Calculated properties

Al3CuGe2Sc3 in P-62m / AM05 / ΔEf: -0.66 eV atom⁻¹
C4NbTi4 in I4/m / PBEsol / ΔEf: -0.84 eV atom⁻¹
Al3Ni2Pt in P4/mmm / r2SCAN+rVV10 / ΔEf: -0.76 eV atom⁻¹
AuCs2H6In in Cm / HSE06 / ΔEf: -0.15 eV atom⁻¹